Simulation summary

When Pd (Fm-3m) is calculated with PBEsol, the electronic DOS in a window of about ±0.2 eV centered on the Fermi energy is 2.256 states/eV per atom and the avg. Fermi velocity v_F is 2.759 10⁵ m/s.